Computed values

Task: estimate the PBEsol at r²SCAN's lattice result for Mg on Si's site in β-Si3N4 (P63/m) (charge -1, Cs symmetry).
Answer: average distance between the defect Mg atom and 3 neighboring N atoms 1.928 Å